HSE gives CdAlInO₄ (R3m) a computed E_gap of 2.5 eV.

PBE+D3(BJ) predicts that SnCd₂MgO₄ (Amm2) ([010] axis strained uniaxially by +2%) has a computed E_gap of 0.7 eV.